Computed values

We ran one-shot HSE06 on r2SCAN+rVV10 orbitals and geometries on a substrate-free ZrO2 film 8 cation layers thick, cut parallel to the (101) plane of the non-polar Pbcn crystal (Miller indices referred to a 5.0 × 5.6 × 5.2 Å cell, 2 H2O adsorbed per 41 Å² surface cell on each side) (remark: not checked against measurements; the Pbcn crystal isn't quite a minimum; it may have no barrier to the lower form; sensitive to the arrangement of H; only metastable; the k-mesh can miss a band edge) and found that its ionisation potential averaged over the two faces is 7.65 eV, its depth of the conduction band minimum below the vacuum level, averaged over both faces is 1.73 eV and its calculated E_g (counting any surface states) is 5.9 eV.
When a polar o-phase (Pca21) HfO2 (101) film with 8 layers of metal ions and vacuum on both sides (polar axis ∥ c, double-sided HF adsorption at 3 per 36 Å² per face) is calculated with one-shot HSE06 on r2SCAN+rVV10 orbitals and geometries (remark: this method missed its lab check; it may have no barrier to the lower form; sensitive to the arrangement of H; only metastable; the k-mesh can miss a band edge), the ionisation energy I from bulk E_v at the surface with positive bound charge is 7.30 eV and the ionization energy from the bulk VBM at the negative polar surface is 9.36 eV.
We ran one-shot HSE06 on r2SCAN+rVV10 orbitals and geometries on an unsupported (110) nanosheet comprising 2 cationic layers of t-Hf0.5Zr0.5O2 (P42/nmc) (indexed on a 3.6 × 3.6 × 5.2 Å cell, Hf and Zr in alternate planes, in-plane lattice relaxed, with areas as cut, bare, held to its symmetry) (remark: not checked against measurements; the film left that phase as it relaxed, and what it became depends on the search; the k-mesh can miss a band edge) and found that its ionisation potential averaged over the two faces is 8.57 eV, its depth of the conduction band minimum below the vacuum level, averaged over both faces is 5.99 eV and its calculated E_g (counting any surface states) is 2.6 eV.
When an unsupported 7-cation-layer slab model of the rutile (P42/mnm) TiO2 (001) surface (clean slab) is calculated with r2SCAN+rVV10 (remark: not checked against measurements; the k-mesh can miss a band edge), the ionisation potential averaged over the two faces is 6.11 eV, the depth of the conduction band minimum below the vacuum level, averaged over both faces is 3.95 eV and the calculated E_g (counting any surface states) is 2.2 eV.